Simulation summary

[ωB97M-V//ωB97X-D3(BJ)] PO⁺ formation from gaseous POBr⁺ by neutral loss of Br (remark: not checked against measurements): ΔE of dissociation at 0 K = 0.67 eV
[binary-encounter-Bethe (BEB) theory on Hartree-Fock orbitals with an ωB97M-V threshold] gaseous GeF2(OH), name: difluoro(hydroxo)germanium (remark: not checked against measurements): total electron-impact ionization cross section at the peak = 6.05 Å², electron energy at the ionization cross section maximum = 104 eV
[harmonic transition-state theory on RPBE//rev-vdW-DF2] MoO2I2* dissociation to MoOI2* + O* at the (321) surface of molybdenum (remark: it probably has a faster way to split; further bonds break past the saddle): log10 kf(200 °C) in s⁻¹ = 11.6, log10 kf(300 °C) in s⁻¹ = 11.8, log10 kf(400 °C) in s⁻¹ = 11.9, log10 of the reactive sticking probability at 300 °C = 0.0
[LAK on r2SCAN geometries] a-In-Zn-O (cation ratio In:Zn = 1:2), O atom (bonded to 1 In and 3 Zn; 3.69 Å from the defect) at interstitial H (charge +1; as a hydroxyl; nearest metals Zn at 2.4 Å, Zn at 2.6 Å, Zn at 2.6 Å, Zn at 2.6 Å and Zn at 2.7 Å) (remark: such values missed their lab check; a learned potential made the glass; the structure isn't a minimum in HSE06): oxygen-17 quadrupolar coupling C_Q = 1.71 MHz
[PBE0-D3(BJ)] the gas-phase reaction PH2(hmds) → PH2 + hmds, hmds: bis(trimethylsilyl)amido (remark: not checked against measurements): bond strength as the dissociation enthalpy at T = 298 K = 324.9 kJ/mol, entropy of reaction at 298 K and 1 bar = 193 J/(mol K)
[HSE06 ΔSCF on r2SCAN geometries] 4H-SiC (P63mc), F on C's site next to a vacancy of C, 4H polytype, charge -1, on the C site with 4 Si at 1.89 Å, atom: C with 4 Si at 1.85 to 2.20 Å, 2.8 Å from the defect (remark: such values missed their lab check): C 1s BE shift referenced to the same crystallographic site in the pristine host = -0.86 eV, C 1s BE shift referenced to the mean over C sites in the pristine host = -0.88 eV
[a collision-limit estimate on ωB97M-V//PBE0-D3(BJ)] the gas-phase reaction ZnMe(NSi2H6) → ZnMe + NSi2H6, NSi2H6: disilylamido (remark: not checked against measurements): log10 of the upper-bound first-order rate constant (s⁻¹) in the high-pressure limit at 200 °C = -25.2, log10 of the upper-bound first-order rate constant (s⁻¹) in the high-pressure limit at 300 °C = -17.5, log10 of the upper-bound first-order rate constant (s⁻¹) in the high-pressure limit at 400 °C = -12.2
[PBEsol at r2SCAN's lattice] zinc-blende GaP (F-43m, no. 216), H_i-Va_Ga, charge 0, C3v symmetry: length of the H–P bond at the defect center in a supercell of 64 lattice sites with single-k-point sampling = 1.442 Å
[harmonic transition-state theory on rev-vdW-DF2] reaction H2* + F* → HF* + H* on Si/Ti-terminated C54-TiSi2(131) (axes a < b < c) (remark: this method missed its lab check on barriers): log₁₀(k1/s⁻¹), forward step, per site with θ = 1 for each adsorbed reactant, T = 200 °C = -4.0, log₁₀(k1/s⁻¹), forward step, per site with θ = 1 for each adsorbed reactant, T = 300 °C = -1.3, log₁₀(k1/s⁻¹), forward step, per site with θ = 1 for each adsorbed reactant, T = 400 °C = 0.6, log10 of the reverse reaction rate per site in s⁻¹ at unit coverages and 300 °C = 11.4
[harmonic transition-state theory on RPBE//rev-vdW-DF2] N2* cracking to 2 atomic N* on a CoSi(100) slab with an Co/Si mixed termination: log10 kf(200 °C) in s⁻¹ = -19.9, log10 kf(300 °C) in s⁻¹ = -14.4, log10 kf(400 °C) in s⁻¹ = -10.5, log10 of the reverse reaction rate per site in s⁻¹ at unit coverages and 300 °C = -1.9, log10 of the reactive sticking probability at 300 °C = -25.0
[transition-state theory with Eckart tunneling on r2SCAN-D4//ωB97X-D3(BJ)] ligand-exchange pathway from NiCl2 + Si2H6 to NiHCl + SiH3SiH2Cl in the gas phase (remark: not checked against measurements): log10(k∞/cm³ molecule⁻¹ s⁻¹) at 100 °C = -18.1, log10(k∞/cm³ molecule⁻¹ s⁻¹) at 200 °C = -16.5, log10(k∞/cm³ molecule⁻¹ s⁻¹) at 300 °C = -15.9, log10(k∞/cm³ molecule⁻¹ s⁻¹) at 400 °C = -15.6
[r²SCAN] W (Im-3m, no. 229), isolated [100] nanowire with a diameter of 0.44 nm, made, 3 atoms per repeat, 300 K, current along the wire (remark: not checked against measurements; magnetic here, unlike the bulk, perhaps spuriously; very sensitive to the Fermi level): G_ball = 1.23 G₀, ballistic conductance per unit cross-sectional area = 0.629 ×10¹⁵ S/m², ballistic G/A as a fraction of the bulk value = 0.718, electrical conductivity normalized to the bulk value for the same constant relaxation time = 0.480, majority-spin ballistic conductance fraction G_maj/(G_maj + G_min) = 59 %
[B2GP-PLYP-D3(BJ)//ωB97X-D3(BJ)] gas-phase dissociation MoO2(Me-amd) → MoO(Me-amd) + O, Me-amd: N,N'-dimethylacetamidinato (remark: not checked against measurements): bond cleavage energy at 0 K = 7.10 eV
[PBEsol + Boltzmann transport with a constant mean free path] Ni12Zr2P7 (P-6, no. 174), r2SCAN structure (remark: not checked against measurements): orbital magnetoresistance with the field perpendicular to the current (three-axis average, field × mean free path = 100 T nm) = 2.2 %, orbital magnetoresistance with the field perpendicular to the current (three-axis average, field × mean free path = 1000 T nm) = 67 %, longitudinal Lorentz-force magnetoresistance Δρ/ρ0 (three-axis mean, B × mean free path = 100 T nm) = 0.62 %, longitudinal Lorentz-force magnetoresistance Δρ/ρ0 (three-axis mean, B × mean free path = 1000 T nm) = 13 %
[rev-vdW-DF2] reaction W((CH3)3CN)2(N(CH3)2)2(g) + 2/3 Si3H8(g) → WSi2(s) + 2 CH3C(CH2)CH3(g) + 2 CH3NCH2(g) + 5/3 H2(g) + 2 NH3(g) (remark: this method missed its lab check, putting depositions too far uphill): electronic contribution to the reaction energy = 1.24 eV, Gibbs reaction energy at 200 °C, all gases at 1 bar each = -3.03 eV, Gibbs reaction energy at 300 °C, all gases at 1 bar each = -3.86 eV, Gibbs reaction energy at 400 °C, all gases at 1 bar each = -4.69 eV
[r2SCAN-D4//ωB97X-D3(BJ)] loss of NH2 from GaCl(NH2) to give GaCl in the gas phase (remark: not checked against measurements): bond cleavage energy at 0 K = 1.41 eV
[r²SCAN] amorphous multicomponent oxide with In, Ga and Zn cations in a mole ratio of 2:1:3, In atom (bonded to 6 O; 3.30 Å from the defect) at an O vacancy holding one H (charge -1; as H on metal; the missing O was bonded to 2 In and 1 Zn; nearest metals Zn at 1.8 Å, In at 2.1 Å, In at 2.3 Å, In at 3.3 Å and In at 3.4 Å) (remark: not checked against measurements; a learned potential made the glass; metals trap two of the electrons, and in HSE06 such forms are almost never as stable as charge +1; includes a lasting rearrangement of the glass; without the cell's charged background, about 0.2 eV higher per unit of positive charge; with the core hole its sign may differ): initial-state contribution to the In 1s binding energy shift from the average over In atoms in the defect-free film = 0.04 eV, In 1s BE shift (initial state only, same atom, defective minus pristine) = 0.02 eV
[r²SCAN] TiSi (Pnma), free-standing 0.42 nm diameter [100] nanowire, 6 atoms per repeat, as Ti3Si3 (remark: partly reconstructed from the ideal cut; magnetic here, unlike the bulk, perhaps spuriously): electronic DOS per atom at the Fermi energy (smearing applied, Fermi energy in the bandgap) = 0.0041 states/(eV atom)
[r2SCAN + SOC + Boltzmann transport with a constant mean free path] CuZrSiAs (P4/nmm, no. 129), r2SCAN structure (remark: the same calculation in r2SCAN missed its lab check; so anisotropic that a polycrystal's value can lie far from the mean): effective carrier density derived from the magnitude of the averaged Hall coefficient at 295 K = 0.921 ×10²² cm⁻³, Hall mobility at 295 K divided by the mean free path in nm = 2.16 cm2/V·s
[r2SCAN+rVV10] tetragonal (P42/nmc) Hf0.5Zr0.5O2 with Lu on 18.8% of the cation sites and compensating vacancies on 4.69% of the O sites, stress-free, one quasi-random Hf13Zr13Lu6O61 cell (remark: this method missed its lab check; the polar phase is strongly distorted; nearer to cubic than to tetragonal): total energy difference with respect to the polar Pca2_1 polymorph = -48.3 meV per formula unit
[HSE] B3 AlAs, Pd_Al: d_min(Pd–As), q = -2 = 2.44 Å, Pd off-site displacement, q = -2 = 0.05 Å
[RPBE at r2SCAN's lattice] wurtzite AlN, H_i-Sc_Al, charge +1, Cs symmetry: d(H–N) at the defect = 1.038 Å, H···N distance from the defect H atom to the nearest acceptor it points toward = 2.132 Å
[r2SCAN+rVV10] antipolar o-HfO2 (100) film (Pbca, freestanding, 7 cation layers thick), indexed on a 10.0 × 5.2 × 5.0 Å cell, bare (remark: not checked against measurements; the k-mesh can miss a band edge): bulk-based electron affinity of the surface with the higher vacuum level = 3.02 eV, EA (bulk band edge, lower-vacuum-level surface) = 2.81 eV
[ωB97M-V//ωB97X-D3(BJ)] gas-phase dissociative ionization e⁻ + HfCp2F → HfCp2 + F⁺ + 2 e⁻ (remark: not checked against measurements; a ground state's spin is unsure): 0 K thermochemical limit for the reaction = 24.32 eV